First-principles data

| crystal | functional | remark | work of separation [J/m²] |
|---|---|---|---|
| Pnma GeSe(001) with a Pm-3m TbMg(110) overlayer | r²SCAN+rVV10 | this method failed a lab check: work of separation | 2.55 |